First-principles data

Compound; Symmetry; System; Method; Remark; Result
Si(110), with one H on each top Si atom; -; ordered monolayer of the alkyne C10H18 (Si-H* + R-C≡CH → Si-CH=CHR*, R = octyl); BEEF-vdW on rev-vdW-DF2 geometries; "not checked against measurements; a small difference, which magnifies errors"; incremental reaction energy per added molecule (3.19 → 4.79 nm⁻², negative if exothermic) -2.3 eV
germanium; -; As(Ge)–C(Ge) center, total magnetic moment 0 μB for q = +1 and 1 μB for q = 0; HISS; "a lower electronic state was found; the pair isn't bound at some charges; from an extrapolated curve; such values missed their lab check"; structural relaxation energy of the q = 0 state from the atomic positions of the q = +1 state 0.66 eV
α-tellurium dioxide; -; Pd(Te) center, under the most favourable growth conditions for the dopant, Δμ_Pd = -0.08 eV and Δμ_Te = -0.97 eV relative to the elemental phases; r2SCAN with HSE06 band edges; not checked against measurements; "formation energy at the VBM for charge state -3 8.95 eV; formation energy at the VBM for charge state -4 12.88 eV; midgap formation energy 1.57 eV"
the gas-phase dissociative ionization e⁻ + BMe3(SMe2) → BMe3⁺ + Me2S + 2 e⁻; -; -; r2SCAN-D4//ωB97X-D3(BJ); not checked against measurements; thermodynamic threshold (T = 0 K) 9.80 eV
GaN(0001) with 3 F per 4 outermost Ga atoms; -; ligand transfer F* + SiHCl(CH3)2 → Cl* + SiHF(CH3)2, which hands Cl to a top Ga atom (originally bonded to 3 N and 3 F), periodic surface cell, 1.40 nm² in area; HSE06-D3(BJ)//r2SCAN+rVV10; "r2SCAN+rVV10 missed its lab check on barriers; a barrierless path may exist; a higher saddle may lie on the way; a more strongly bound state lies off this path; other bonds change too; the polar slab has an unscreened field"; effective activation energy Ea,eff (largest uphill climb from any state to a later one, desorption included) 1.33 eV
α-cristobalite SiO2(101) with a single-silanol density of 4.9 nm⁻²; -; "band of the antisymmetric C-H stretch of CH3 bonded to C (mixed with the C-H stretch of CH2 bonded to C and N; 13 modes per cell) at the reacting site after the step O-H* + Hf(NEt2)4 → O-Hf(NEt2)3* + HNEt2, computational cell 1.6 nm² in area"; GGA-PBEsol; "such values missed their lab check in r2SCAN+rVV10; the product may have lower forms"; harmonic freq. (intensity-weighted avg.) 3027 cm^-1
the reaction Ti(CH3CH(CH3)O)4* + H* → Ti(CH3CH(CH3)O)3* + CH3CH(CH3)OH* on Si/Ti-terminated Ti5Si3(0001); -; -; harmonic transition-state theory on rev-vdW-DF2; "this method missed its lab check on barriers; the program warned about an electronic state; the saddle is only one stage's, and another may be higher; a much lower path may exist; DFT didn't follow the whole path"; "log10 of the site-normalized forward rate constant in s⁻¹ at unit coverages, 200 °C -15.5; log10 of the site-normalized forward rate constant in s⁻¹ at unit coverages, 300 °C -10.5; log10 of the site-normalized forward rate constant in s⁻¹ at unit coverages, 400 °C -7.0; log10 of the backward rate constant in site⁻¹ s⁻¹ at 300 °C and unit coverages -0.1"
amorphous In-Ga-Zn oxide (In:Ga:Zn = 1:1:2); -; "O atom (bonded to 1 Ga and 2 Zn; 3.68 Å from the defect) at an O vacancy with one H 3.1 Å away (charge -1; as H on metal; the missing O was bonded to 2 Ga and 1 Zn; the metals nearest to the vacant site are In at 1.8 Å, Zn at 2.1 Å, Ga at 2.7 Å, In at 3.0 Å and Ga at 3.1 Å)"; HSE06 on r2SCAN geometries; "such values missed their lab check; a learned potential made the glass; it may ionize in a larger cell; metals trap two of the electrons, and in HSE06 such forms are almost never as stable as charge +1"; ¹⁷O NMR quadrupolar coupling parameter C_Q 6.12 MHz
monoclinic hafnia; No. 14; Ta(i) center, ground-state configuration in each charge state; r²SCAN; "the supercell may bias an open shell's anisotropy; not checked against measurements"; "minimum principal component of the elastic dipole tensor for q = 0 (positive = expansive) 5.6 eV; intermediate principal elastic dipole component, charge 0 (sign convention: positive = expansive) 17.2 eV; P1 in the 0 charge state (elastic dipole principal values ordered P1 ≥ P2 ≥ P3, positive for dilatation of the crystal) 27.1 eV"
ZnO; P63mc; N on O's site at the threading edge (a-type) dislocation, Burgers vector 1/3⟨11-20⟩, line along [0001], glide plane (1-100), core structure: 8 ring, one defect per 10.4 Å of line; r²SCAN; this method missed its lab check in Si; "defect–dislocation interaction energy, attraction counted as positive, Fermi energy 0.18 eV above the valence band edge 0.45 eV; defect–dislocation interaction energy, attraction counted as positive, Fermi energy 1.19 eV above the valence band edge 0.71 eV"
ordered Hf0.5Zr0.5O2; No. 7; C(O)–W(Hf) center, polar orthorhombic polymorph, (001) planes occupied alternately by hafnium and zirconium, net charge +1, electron spin 1/2, at the oxygen position averaging 2.11 Å from 2 Hf and 1 Zr, symmetry close to C1; DD-PBE0 on HSE06 geometries; this charge is never the stable one; "summed spin population Σρ(C) 0.52 electrons; summed spin population Σρ(Hf) 0.00 electrons; summed spin population Σρ(O) 0.29 electrons; summed spin population Σρ(W) 0.19 electrons; summed spin population Σρ(Zr) 0.00 electrons"
surface reaction ZrBr4* + H* ⟶ ZrBr3* + HBr* over a ZrSi2(021) slab with Si termination, in the c < a < b axis setting; -; -; harmonic transition-state theory on RPBE//rev-vdW-DF2; "the path's real top is probably higher; only an estimate, as no saddle converged"; "log10 of the site-normalized forward rate constant in s⁻¹ at unit coverages, 200 °C -4.8; log10 of the site-normalized forward rate constant in s⁻¹ at unit coverages, 300 °C -1.6; log10 of the site-normalized forward rate constant in s⁻¹ at unit coverages, 400 °C 0.7; log10 of the backward rate constant in site⁻¹ s⁻¹ at 300 °C and unit coverages 7.6"
elementary step SiH2I2* → SiHI2* + H* on the Si-precovered (15.8 per nm²) Si-terminated PtSi(011) surface, axes b < a < c; -; slab area 1.58 × 10⁻¹⁴ cm² per cell; RPBE//rev-vdW-DF2; "the surface itself rearranges; the layer rearranges into a lower form than its reference; an adsorbed state may be short-lived; the search may have missed a lower arrangement of the layer"; reverse activation energy relative to the separately adsorbed products 1.66 eV
4H-silicon carbide; -; boron at the silicon position neighboring vanadium at the silicon position, ground-state configuration in each charge state; r²SCAN; not checked against measurements; "(0/-1) thermodynamic transition level above the valence band edge 1.42 eV; ∂(ε(0/-1) − E_VBM)/∂P 11 meV/GPa; pressure dependence of the (0/-1) level depth below EC, d(EC − ET)/dP -9 meV/GPa"
MoC; P-6m2; Ca migration by the vacancy mechanism, on Mo's site, paired with a vacancy of Mo; r²SCAN; "not checked against measurements; the host rearranges differently round the pair and the lone vacancy"; solute–vacancy binding energy (positive = attractive) 1.57 eV
nitrogen vacancy near the SiO2/GaN(1-100) interface; -; 6.2 Å into the GaN from interface 1, total charge +1, reaction: the N vacancy + H2 → 2 H on its cations; r²SCAN; "one path at one site in one model; the start is hardly a minimum; only H's modes are counted, with one too many at the saddle; not checked against measurements"; "zero-point energy contribution to the forward reaction barrier for hydrogen (¹H) -0.029 eV; zero-point vibrational energy (ZPVE) correction to the forward barrier height, deuterium case -0.020 eV; ΔE_ZPE,rev (H) 0.033 eV; zero-point vibrational energy correction to the reverse activation barrier, deuterium isotope 0.024 eV; reaction-energy shift from zero-point motion for ¹H -0.062 eV; zero-point vibrational energy (ZPVE) correction to the energy of reaction, deuterium case -0.044 eV"
Cl-doped 2H-WSe2 (P63/mmc, 6.25% of Se sites substituted, 2.0×10²¹ cm⁻³); -; ordered uncharged dopants in a bulk layered crystal, r2SCAN+rVV10-optimized lattice of the undoped material, spin-orbit effects ignored; TASK on r2SCAN+rVV10 geometries; not checked against measurements; "shift on doping of the fourth-lowest level into which the conduction band edge splits (majority spin) 0.112 eV; spectral weight of the fourth-lowest level into which the conduction band edge splits (majority spin) 14 %"
Si2H6* dissociation to SiH3SiH2* and H* on CH3-precovered (10.3 nm⁻²), Si-terminated C54-TiSi2(111); -; slab area 1.36 × 10⁻¹⁴ cm² per cell; harmonic transition-state theory on r2SCAN+rVV10//rev-vdW-DF2; "the same calculation in rev-vdW-DF2 missed its lab check on clean surfaces' barriers; the surface itself rearranges; the layer rearranges into a lower form than its reference; an adsorbed state may be short-lived; the layer has a lower arrangement that the search missed; counts from the reactant's rearranged layer; may include a further rebuilding of the surface; the barrier may be too low, as DFT didn't follow the whole path"; "log10 of the forward rate coefficient in s⁻¹ at 200 °C -14.2; log10 of the forward rate coefficient in s⁻¹ at 300 °C -9.7; log10 of the forward rate coefficient in s⁻¹ at 400 °C -6.5"
homogeneous gas-phase protolytic reaction between BBr2I and HI producing BBrI2 and HBr; -; -; r2SCAN-D4//ωB97X-D3(BJ); -; heat of reaction ΔH at 298 K 15.2 kJ mol⁻¹
reaction Ni(EtCp)2* → Ni(EtCp)* + (EtCp)* on Al/Ni-terminated NiAl(110) precovered with 12.2 Al per nm²; -; slab area 1.64 × 10⁻¹⁴ cm² per cell; harmonic transition-state theory on RPBE//rev-vdW-DF2; "DFT didn't follow the whole path; may be too fast, as any rise to the separated fragments isn't counted"; "log10 of the forward rate coefficient in s⁻¹ at 200 °C 3.0; log10 of the forward rate coefficient in s⁻¹ at 300 °C 4.7; log10 of the forward rate coefficient in s⁻¹ at 400 °C 5.9; log10 of the reactive sticking probability at 300 °C -14.7"
cobalt disilicide; No. 225; In impurity, element-rich limits at μi = μi(pure element) or where a vacancy formation energy reaches zero, other compounds neglected; RPBE on r2SCAN geometries; "the same calculation in r2SCAN missed its lab check; may not be converged with the cell's size; this route is in doubt"; "equilibrium activation energy for diffusion by the Si vacancy mechanism, relative to its most stable site (Co-rich limit) 2.35 eV; equilibrium Ea for Si-vacancy-assisted diffusion from the ground-state site, Si-rich 2.97 eV"
CH3 adsorbed on Mo(321) precovered with 1.2 C6H6 per nm²; -; 1.67 nm² cell; rev-vdW-DF2; -; "net Bader charge of the adsorbate -0.49 e; work function change upon adsorption, ΔΦ -0.06 eV; ω_max of the adsorbate (harmonic) 2966 cm^-1"
cubic scandia; No. 206; Mg(Sc)–H(i) center, ground-state configuration in each charge state; r²SCAN; not checked against measurements; "relaxation volume in charge state 0 -0.1 Å3; biaxial strain coefficient of the defect formation energy ((001) plane, tensile positive), lowest value over all orientations, charge state 0 -26 meV/%; maximum dE_f/dε over defect orientations for biaxial tensile strain in the (001) plane, charge state 0 45 meV/%; dE_f/dε for uniaxial stress ∥ [110] (ε > 0 in tension, q = 0, min. over orientations) -16 meV/%; dE_f/dε for uniaxial stress ∥ [110] (ε > 0 in tension, q = 0, max. over orientations) 36 meV/%"
Ta2AlC; No. 194; one extra Na atom, in an Al site, the original Al pushed off it; r²SCAN; -; "local magnetic moment on Na 0 Bohr magnetons; relaxation volume 15.6 Å3; shortest Na-Al interatomic distance 2.29 Å; shortest Na-Ta interatomic distance 2.62 Å"
InSb (110) surface, otherwise clean; -; "reaction H2(g) + CH3* → H* + CH4(g) (exchange with a surface group; the molecule's H atom bonds to the surface group's C atom, and the rest of the molecule stays on the surface) at a surface In atom, adjacent Sb-H group, surface supercell of 1.80 nm²"; ωB97M-V//r2SCAN+rVV10; not checked against measurements; "surface reaction barrier from the adsorbed reactant, E_act 1.70 eV; relative energy of the transition state (zero = separated reactants) 1.59 eV; backward barrier from the adsorbed products 1.96 eV; maximum uphill energy along the full pathway through desorption, from any state to any later one 1.70 eV"
pristine ruthenium (0001) substrate; -; C atom (bonded to O and Co) of intact adsorbed Co(CO)3(NO), adsorbed at an areal density of 0.99/nm²; r2SCAN+rVV10; partly dissociated, with a bond stretched by over 18%; "d(C–O) 1.14 Å; d(C–Co) 1.75 Å; height z (z = 0 at the top heavy atom of the adsorbate-free surface) 3.8 Å"
amorphous In-Ga-Zn oxide (In:Ga:Zn = 5:1:3); -; "16 O atoms (those within 4 Å of the defect) at an O vacancy with one H 2.4 Å away (charge -1; as H on metal; the missing O was bonded to 2 In, 1 Ga and 1 Zn; the metals nearest to the vacant site are In at 1.5 Å, In at 1.8 Å, Zn at 2.6 Å, Ga at 2.9 Å and Zn at 3.7 Å)"; r²SCAN; "not checked against measurements; a learned potential made the glass; it may ionize in a larger cell; metals trap two of the electrons, and in HSE06 such forms are almost never as stable as charge +1; without the cell's charged background, about 0.2 eV higher per unit of positive charge"; average initial-state O 1s BE shift vs. the same atoms in the defect-free cell -0.17 eV
anatase titanium dioxide; No. 141; vanadium at the titanium position, total magnetic moment 1 μB for q = +2 and 0 μB for q = +1; r²SCAN; "the same atoms are lower as another defect; one charge would lose its carrier to a band; the host also self-traps holes; from an extrapolated curve; such barriers missed their lab check, and real ones can be far lower"; "classical hole capture barrier at charge +1 from the configuration coordinate diagram 0.21 eV; Marcus barrier for hole capture in charge state +1 0.23 eV"
β-Ga2O3 (space group C2/m) doped with 1.6×10²¹ cm⁻³ V (4.17% substitution on the Ga sublattice); -; charge-neutral periodic doping, site bonded to 6 oxygen atoms, cell fixed to the undoped r2SCAN lattice, dopant site symmetry m, no spin-orbit interaction; r²SCAN; not checked against measurements; "calculated lowest majority-spin in-gap impurity band centre, E − E_VBM 2.03 eV; calculated lower edge of the lowest majority-spin in-gap impurity band relative to the VBM 2.01 eV; calculated E_top − E_VBM of the lowest majority-spin in-gap impurity band 2.05 eV; occupancy of the lowest majority-spin impurity band in the band gap 100 %; V weight of the lowest majority-spin impurity band in the band gap 87 %; share on V's neighbours of the lowest majority-spin impurity band in the gap 7 %"
hydroxyl-covered β-Ga2O3(010) slab with 5.8 terminal and 5.8 bridging OH per nm² of surface; -; "F atom (in F5W; bonded to W) of the adsorbed product of the step O-H* + WF6 → O-WF5* + HF, adsorbed at an areal density of 0.73/nm²"; PBEsol ΔSCF on r2SCAN+rVV10 geometries; "not checked against measurements; the product may have lower forms; less sure, as electrons probably drifted into a level that the hole pulls down"; F 1s core-level shift (CLS) from the line of F bound to W in gas-phase WF6 -3.33 eV
the gas-phase protolysis Cu(P(CH3)3)(acac) + N2H4 → Cu(P(CH3)3)(NH2NH) + Hacac; -; Hacac: acetylacetone (enol), acac: acetylacetonate; ωB97X-D3(BJ); -; "internuclear separation of the reacting Cu–O bond in the first reactant 1.99 Å; MBO of the reacting Cu–O bond in reactant 1 0.83; Hirshfeld atomic charge on copper in reactant 1 0.29 e; r(H-N) for the reacting bond of reactant 2 1.02 Å; MBO of the reacting H–N bond in reactant 2 0.99"
adsorbed CH3CH2CHCH2 on Rh(100); -; -; r2SCAN+rVV10//rev-vdW-DF2; the same calculation in rev-vdW-DF2 missed its lab check; "binding energy to the surface (negative if bound) -1.83 eV; E_f (vs. CH4(g), H2(g)) 2.06 eV"